Calculated properties

Formula & Case & Method & Remark & Result \\
\hline
gas-phase reaction CH3NCCH2 → CH2CN + CH3 & - & rev-vdW-DF2//PBE0-D3(BJ) & - & reaction enthalpy at 298 K 237.3 kJ/mol \\
the gas-phase dissociative ionization e⁻ + HCOOMe → O2CH + CH3⁺ + 2 e⁻ & parent molecule: methyl formate & ωB97M-V//ωB97X-D3(BJ) & - & thermochemical threshold energy at 0 K 13.60 eV \\
the reaction Ti(CH3)2(Cp)* → Ti(CH3)(Cp)* + CH3* on Si-terminated C49-TiSi2(021) (axes a < c < b) & - & harmonic transition-state theory on RPBE//rev-vdW-DF2 & - & log10 of the forward rate constant in s⁻¹ (200 °C) 6.6; log10 of the forward rate constant in s⁻¹ (300 °C) 7.6; log10 of the forward rate constant in s⁻¹ (400 °C) 8.3; log10 of the backward rate constant in s⁻¹ (300 °C, per site at unit coverages) -1.3 \\
cleavage of the Si–Si bond in the Si cluster model SiH2(OH)-SiH3 by aqueous OH⁻ & 3 added explicit waters, c(etchant) = 1 mol/L, along the associative path & ωB97M-V/C-PCM//B3LYP-D4 & this method missed its lab check; the change with temperature is unreliable & log10 of the Eyring rate per bond in s⁻¹ (80 °C, 1 mol/L of etchant) 5.6 \\
the reaction Hf(NH2)I2* → Hf(HI)(NH)I* on Hf/N-terminated HfN(100) & - & harmonic transition-state theory on r2SCAN+rVV10//rev-vdW-DF2 & the same calculation in rev-vdW-DF2 missed its lab check on barriers; the program warned about an electronic state & log10 of the forward rate constant in s⁻¹ (200 °C) -11.4; log10 of the forward rate constant in s⁻¹ (300 °C) -7.0; log10 of the forward rate constant in s⁻¹ (400 °C) -3.9; log10 of the backward rate constant in s⁻¹ (300 °C) 11.3 \\
V_O in a-Ga-Zn-O (Ga:Zn = 2:1) & structure 1, 168 atoms per cell & DD-PBE0 & a learned potential made the glass; not checked against measurements & long-range migration barrier from the deepest site (charge +2) 2.14 eV \\
an isolated pair of neutral C and Mg atoms & lowest electronic state found, head-on collision, by centre-of-mass energy & scalar-relativistic MP2 & not checked against measurements & distance of closest approach (at 1000 eV) 0.2705 Å; distance of closest approach (at 3000 eV) 0.1469 Å \\
gas-phase reaction PH2(hmds) → PH2 + hmds & hmds: bis(trimethylsilyl)amido & PBE0-D3(BJ) & not checked against measurements & bond dissociation enthalpy at 298 K 324.9 kJ/mol; reaction entropy at 298 K and 1 bar 193 J/(mol K) \\
low-density a-InGaZnO4 model with ρ = 5.24 g·cm⁻³ & Zn atom (bonded to 4 O; 3.57 Å from the defect) at an O vacancy holding one H (charge +1; as H on metal; the missing O was bonded to 2 Ga and 1 Zn; nearest metals Ga at 1.9 Å, Zn at 2.7 Å, Ga at 3.1 Å, Zn at 3.2 Å and Ga at 3.3 Å) & r²SCAN & such values missed their lab check; a learned potential made the glass & quadrupole coupling C_Q of ⁶⁷Zn 23.3 MHz; field-gradient asymmetry η 0.86 \\
interstitial O in non-crystalline In-Ga oxide of metal ratio In:Ga = 2:1 & - & r²SCAN & a learned potential made the glass; not checked against measurements, and a related check on crystals missed & standard deviation over sites of the transition level (0/-2) 0.19 eV; standard deviation over sites of the transition level above valence band (0/-2) 0.20 eV \\
bare wurtzite ZnO(10-10) & reaction Zn* + 2 HCl(g) + 2 PEt3(g) → Zn vacancy holding 2 H + ZnCl2(PEt3)2(g) at a top Zn atom (originally bonded to 3 O), 1.34 nm² cell & rev-vdW-DF2//r2SCAN+rVV10 & not checked against measurements & overall reaction energy per atom removed -3.35 eV \\
the gas-phase dissociative ionization e⁻ + VO(OiPr)2 → V(OiPr)2 + O⁺ + 2 e⁻ & - & ωB97M-V//ωB97X-D3(BJ) & not checked against measurements & thermochemical threshold energy at 0 K 19.58 eV \\
aqueous conversion of [Sn(NH3)2(H2O)2]²⁺ (distorted seesaw, singlet) to [Sn(NH3)2(H2O)]²⁺ (trigonal pyramidal, singlet) & water in the balanced reaction taken as liquid & PBE0-D3(BJ)/SMD//B3LYP-D4 with no outer waters & not checked against measurements & standard Gibbs energy change at 25 °C 7.8 kJ/mol \\
adsorbate-free W(100) & one impact of a neutral 15 eV He atom, incidence: normal, impact parameters: 0.90 Å (first-layer W) and 1.31 Å (W, 1.5 Å deep), slab temperature: 0 K, depth origin: topmost host atom, positive downward & r2SCAN molecular dynamics & one trajectory, not a mean & depth of the projectile (at 0.5 fs) -3.37 Å; depth of the projectile (at 2.9 fs) -2.72 Å; depth of the projectile (at 5.3 fs) -2.07 Å; depth of the projectile (at 7.8 fs) -1.42 Å; depth of the projectile (at 10.6 fs) -0.80 Å; depth of the projectile (at 11.2 fs) -0.70 Å \\
V–Co pair (neutral atoms, isolated) & lowest state found, E(AB) − E(A) − E(B) & scalar-relativistic LDA & not checked against measurements & interaction energy (0.2 Å apart) 11373.7 eV; interaction energy (0.25 Å apart) 6904.5 eV; interaction energy (0.3 Å apart) 4417.2 eV; interaction energy (0.35 Å apart) 2979.0 eV; interaction energy (0.4 Å apart) 2104.5 eV; interaction energy (0.45 Å apart) 1525.5 eV \\
180° DW on (10-10) in wurtzite-type MgTe & IDB* zigzag inversion domain boundary, +3% biaxial strain perpendicular to the c axis & r²SCAN & not checked against measurements & wall energy 48.6 mJ/m²; barrier for the whole wall to move one step 123.8 mJ/m²; change in polarization across the wall 79.7 μC/cm² \\